the gas-phase reaction SiCl(OiPr)3 → Si(OiPr)3 + Cl | a collision-limit estimate on r2SCAN-D4//PBE0-D3(BJ) (remark: not checked against measurements) | log10 of an upper bound on the high-pressure rate constant in s⁻¹ at 200 °C: -36.9 | log10 of an upper bound on the high-pressure rate constant in s⁻¹ at 300 °C: -27.4 | log10 of an upper bound on the high-pressure rate constant in s⁻¹ at 400 °C: -20.7
gas-phase reaction [ZnMe(OtBu)]2 → 2 ZnMe(OtBu) | a collision-limit estimate on ωB97M(2)//PBE0-D3(BJ) (remark: not checked against measurements) | log10 of an upper bound on the high-pressure rate constant in s⁻¹ at 200 °C: 1.9 | log10 of an upper bound on the high-pressure rate constant in s⁻¹ at 300 °C: 5.0 | log10 of an upper bound on the high-pressure rate constant in s⁻¹ at 400 °C: 7.2
gas-phase reaction SnH3(NCO) → SnH3 + NCO | a collision-limit estimate on ωB97M(2)//PBE0-D3(BJ) (remark: not checked against measurements) | log10 of an upper bound on the high-pressure rate constant in s⁻¹ at 200 °C: -25.2 | log10 of an upper bound on the high-pressure rate constant in s⁻¹ at 300 °C: -17.8 | log10 of an upper bound on the high-pressure rate constant in s⁻¹ at 400 °C: -12.5
gas-phase reaction GeH3(SH) → GeH3 + SH | a collision-limit estimate on ωB97M-V//PBE0-D3(BJ) (remark: not checked against measurements) | log10 of an upper bound on the high-pressure rate constant in s⁻¹ at 200 °C: -18.4 | log10 of an upper bound on the high-pressure rate constant in s⁻¹ at 300 °C: -12.2 | log10 of an upper bound on the high-pressure rate constant in s⁻¹ at 400 °C: -7.9
the gas-phase reaction SiH3(OSiH3) → SiH2(OSiH3) + H | a collision-limit estimate on ωB97M(2)//PBE0-D3(BJ) (remark: not checked against measurements) | log10 of an upper bound on the high-pressure rate constant in s⁻¹ at 200 °C: -25.7 | log10 of an upper bound on the high-pressure rate constant in s⁻¹ at 300 °C: -18.2 | log10 of an upper bound on the high-pressure rate constant in s⁻¹ at 400 °C: -12.9
gas-phase reaction ZrCl3(NEtMe) → ZrCl3 + NEtMe | a collision-limit estimate on PBE0-D3(BJ) (remark: not checked against measurements) | log10 of an upper bound on the high-pressure rate constant in s⁻¹ at 200 °C: -21.2 | log10 of an upper bound on the high-pressure rate constant in s⁻¹ at 300 °C: -14.2 | log10 of an upper bound on the high-pressure rate constant in s⁻¹ at 400 °C: -9.2
gas-phase reaction AgH → Ag + H | a collision-limit estimate on r2SCAN-D4//PBE0-D3(BJ) (remark: not checked against measurements) | log10 of an upper bound on the high-pressure rate constant in s⁻¹ at 200 °C: -10.6 | log10 of an upper bound on the high-pressure rate constant in s⁻¹ at 300 °C: -6.1 | log10 of an upper bound on the high-pressure rate constant in s⁻¹ at 400 °C: -2.9
gas-phase reaction AsMe2(NH2) → AsMe2 + NH2 | a collision-limit estimate on PBE0-D3(BJ) (remark: not checked against measurements) | log10 of an upper bound on the high-pressure rate constant in s⁻¹ at 200 °C: -12.9 | log10 of an upper bound on the high-pressure rate constant in s⁻¹ at 300 °C: -7.5 | log10 of an upper bound on the high-pressure rate constant in s⁻¹ at 400 °C: -3.8
gas-phase reaction InMe3(OH2) → InMe3 + H2O | a collision-limit estimate on CCSD(T)//PBE0-D3(BJ) (remark: not checked against measurements) | log10 of an upper bound on the high-pressure rate constant in s⁻¹ at 200 °C: 12.2 | log10 of an upper bound on the high-pressure rate constant in s⁻¹ at 300 °C: 12.9
the gas-phase reaction SiH3(StBu) → SiH3 + StBu | a collision-limit estimate on ωB97M(2)//PBE0-D3(BJ) (remark: not checked against measurements) | log10 of an upper bound on the high-pressure rate constant in s⁻¹ at 200 °C: -20.9 | log10 of an upper bound on the high-pressure rate constant in s⁻¹ at 300 °C: -14.1 | log10 of an upper bound on the high-pressure rate constant in s⁻¹ at 400 °C: -9.3
the gas-phase reaction SiMe3(dmp) → SiMe3 + dmp, dmp: 3-dimethylaminopropyl | a collision-limit estimate on CCSD(T)//PBE0-D3(BJ) (remark: not checked against measurements) | log10 of an upper bound on the high-pressure rate constant in s⁻¹ at 200 °C: -20.9 | log10 of an upper bound on the high-pressure rate constant in s⁻¹ at 300 °C: -13.6 | log10 of an upper bound on the high-pressure rate constant in s⁻¹ at 400 °C: -8.6
gas-phase reaction IrCp(CO)(PF3) → IrCp(CO) + PF3 | a collision-limit estimate on ωB97M-V//PBE0-D3(BJ) (remark: not checked against measurements; a ground state's spin is unsure) | log10 of an upper bound on the high-pressure rate constant in s⁻¹ at 200 °C: -11.4 | log10 of an upper bound on the high-pressure rate constant in s⁻¹ at 300 °C: -6.0 | log10 of an upper bound on the high-pressure rate constant in s⁻¹ at 400 °C: -2.2
gas-phase reaction Te(NEt2)2 → Te(NEt2) + NEt2 | a collision-limit estimate on ωB97M-V//PBE0-D3(BJ) (remark: not checked against measurements) | log10 of an upper bound on the high-pressure rate constant in s⁻¹ at 200 °C: 2.1 | log10 of an upper bound on the high-pressure rate constant in s⁻¹ at 300 °C: 5.3 | log10 of an upper bound on the high-pressure rate constant in s⁻¹ at 400 °C: 7.5
gas-phase reaction Zr(CH2SiMe3)(NMe2)3 → Zr(NMe2)3 + CH2SiMe3 | a collision-limit estimate on r2SCAN-D4//PBE0-D3(BJ) (remark: not checked against measurements) | log10 of an upper bound on the high-pressure rate constant in s⁻¹ at 200 °C: -12.2 | log10 of an upper bound on the high-pressure rate constant in s⁻¹ at 300 °C: -6.5 | log10 of an upper bound on the high-pressure rate constant in s⁻¹ at 400 °C: -2.4
the gas-phase reaction Ti(tBu)(OMe)3 → Ti(OMe)3 + tBu | a collision-limit estimate on ωB97M-V//PBE0-D3(BJ) (remark: not checked against measurements; unsure, as CCSD(T) disagrees) | log10 of an upper bound on the high-pressure rate constant in s⁻¹ at 200 °C: 0.6 | log10 of an upper bound on the high-pressure rate constant in s⁻¹ at 300 °C: 4.3 | log10 of an upper bound on the high-pressure rate constant in s⁻¹ at 400 °C: 6.9
the gas-phase reaction GaMe2(nPr) → GaMe2 + nPr | a collision-limit estimate on ωB97M-V//PBE0-D3(BJ) (remark: not checked against measurements) | log10 of an upper bound on the high-pressure rate constant in s⁻¹ at 200 °C: -13.7 | log10 of an upper bound on the high-pressure rate constant in s⁻¹ at 300 °C: -8.0 | log10 of an upper bound on the high-pressure rate constant in s⁻¹ at 400 °C: -3.9